Calculated properties

* F48NiSn7Ti8 in Fm-3m: PBE0 ρ 3.01 g/cm3, energy above the convex hull of competing phases 30 meV/atom
* AsHf35 in P-6m2, spin-unpolarized: DFT (r2SCAN) ρ 13.21 g/cm3, atomisation energy per atom 6.29 eV/atom, N(E_F) 0.671 per eV per atom
* NbTe4Tl3 in I-43m: r2SCAN+rVV10 ρ 7.10 g/cm3, energy above the convex hull of competing phases 30 meV/atom, atomisation energy per atom 3.34 eV/atom
* Ge15MoO56Sc16 in R-3m: DFT (r2SCAN) ρ 5.20 g/cm3, energy above the convex hull of competing phases 17 meV/atom, atomisation energy per atom 6.03 eV/atom
* Co3Si2 in P-3m1: DFT (r2SCAN) ρ 6.88 g/cm3, energy above the convex hull of competing phases 103 meV/atom, atomisation energy per atom 4.98 eV/atom, N(E_F) 0.34 per eV per atom
* CaAgBi2 in P4/nmm: r2SCAN+rVV10 ρ 8.77 g/cm3, energy above the convex hull of competing phases 43 meV/atom, atomisation energy per atom 3.05 eV/atom, N(E_F) 0.42 per eV per atom
* MnPd2Cd in I4/mmm: DFT (r2SCAN) ρ 9.93 g/cm3, energy above the convex hull of competing phases 34 meV/atom, atomisation energy per atom 3.59 eV/atom, N(E_F) 0.19 per eV per atom
* NbIrB3 in Cmcm: DFT (r2SCAN) ρ 11.00 g/cm3, energy above the convex hull of competing phases 47 meV/atom, atomisation energy per atom 6.95 eV/atom, N(E_F) 0.25 per eV per atom
* AgCdGaTe3 in C2221: DFT (r2SCAN) ρ 5.79 g/cm3, energy above the convex hull of competing phases 8 meV/atom, atomisation energy per atom 2.67 eV/atom
* Rb2Te2Zn in Ibam: DFT (r2SCAN) ρ 4.17 g/cm3, energy above the convex hull of competing phases -50 meV/atom, atomisation energy per atom 2.56 eV/atom
* K2Nb3Br9 in C2/m: r2SCAN+rVV10 ρ 4.41 g/cm3, energy above the convex hull of competing phases -8 meV/atom, atomisation energy per atom 3.86 eV/atom
* Al2O4Zn spinel in Fd-3m: r2SCAN+rVV10 ρ 4.65 g/cm3, energy above the convex hull of competing phases -65 meV/atom, atomisation energy per atom 5.88 eV/atom; vs experiment: density 4.62 g/cm³ (gahnite, 298 K)
* U4Ir7Ge6 in Im-3m: DFT (r2SCAN) ρ 15.18 g/cm3, energy above the convex hull of competing phases -17 meV/atom, atomisation energy per atom 6.28 eV/atom, N(E_F) 0.64 per eV per atom
* S2Ti in R3m: r2SCAN+rVV10 ρ 3.19 g/cm3, energy above the convex hull of competing phases 167 meV/atom, atomisation energy per atom 5.02 eV/atom; vs experiment: S2Ti (CdI2 type, P-3m1): cohesive energy 326.2 kcal/mol, or 4.715 eV per atom; S2Ti (P-3m1): density 3.24 g/cm³
* YHf3 in Pm-3m: DFT (r2SCAN) ρ 10.66 g/cm3, energy above the convex hull of competing phases 238 meV/atom, atomisation energy per atom 5.56 eV/atom, N(E_F) 1.46 per eV per atom
* Gd2O2Te in I4/mmm: DFT (r2SCAN) ρ 7.95 g/cm3, energy above the convex hull of competing phases -146 meV/atom, atomisation energy per atom 6.39 eV/atom
* GaTe2Tl in I4/mcm, spin-unpolarized: DFT (r2SCAN) ρ 7.08 g/cm3, atomisation energy per atom 2.40 eV/atom, N(E_F) 0.087 per eV per atom
* AsSb2Se2 in C2/m: r2SCAN+rVV10 ρ 5.01 g/cm3, energy above the convex hull of competing phases 154 meV/atom, atomisation energy per atom 2.86 eV/atom, N(E_F) 0.27 per eV per atom
* calcium ferrite-type In2O4Sr: DFT (r2SCAN) ρ 6.81 g/cm3, energy above the convex hull of competing phases -65 meV/atom, atomisation energy per atom 4.79 eV/atom
* GeTe4Ti in P2/m: r2SCAN+D4 ρ 6.10 g/cm3, energy above the convex hull of competing phases 82 meV/atom, N(E_F) 0.50 per eV per atom
* NiAsS in P213: DFT (r2SCAN) ρ 6.02 g/cm3, energy above the convex hull of competing phases -21 meV/atom, atomisation energy per atom 3.87 eV/atom, N(E_F) 0.50 per eV per atom; vs experiment: density 5.9 g/cm³ (gersdorffite, average for mineral)
* SrP2 in P21/c: DFT (r2SCAN) ρ 3.38 g/cm3, energy above the convex hull of competing phases -1 meV/atom, atomisation energy per atom 3.81 eV/atom
* Y3Ni2Cu9 in Immm: DFT (r2SCAN) ρ 7.48 g/cm3, energy above the convex hull of competing phases 44 meV/atom, atomisation energy per atom 4.24 eV/atom, N(E_F) 0.46 per eV per atom
* MoPt3Si4 in Pnma: DFT (PBEsol) ρ 11.28 g/cm3, energy above the convex hull of competing phases -2 meV/atom, N(E_F) 0.21 per eV per atom
* MgSr in Pm-3m, spin-unpolarized: DFT (r2SCAN) ρ 2.51 g/cm3, atomisation energy per atom 1.80 eV/atom, N(E_F) 0.886 per eV per atom
* Ga2O7Rb2Sb2 in P-3m1: DFT (r2SCAN) ρ 4.46 g/cm3, energy above the convex hull of competing phases -38 meV/atom, atomisation energy per atom 4.32 eV/atom
* antiperovskite BiCa3N: r2SCAN+rVV10 ρ 4.95 g/cm3, energy above the convex hull of competing phases -130 meV/atom, atomisation energy per atom 4.05 eV/atom
* BaCu2Pd3 in P6/mmm: DFT (r2SCAN) ρ 8.91 g/cm3, energy above the convex hull of competing phases -3 meV/atom, atomisation energy per atom 4.07 eV/atom, N(E_F) 0.31 per eV per atom
* Tl2HfSe3 in P21/m: r2SCAN+rVV10 ρ 8.22 g/cm3, energy above the convex hull of competing phases -10 meV/atom, atomisation energy per atom 4.28 eV/atom
* Al2Ca4O11Si2 in C2: r2SCAN+rVV10 ρ 3.66 g/cm3, energy above the convex hull of competing phases 23 meV/atom, atomisation energy per atom 6.36 eV/atom
* PtIn in P6/mmm, no spin: DFT (r2SCAN) ρ 12.53 g/cm3, atomisation energy per atom 4.63 eV/atom, N(E_F) 0.242 per eV per atom
* MgNi24O72Sr23 in Cm: r2SCAN+U ρ 5.29 g/cm3, energy above the convex hull of competing phases 17 meV/atom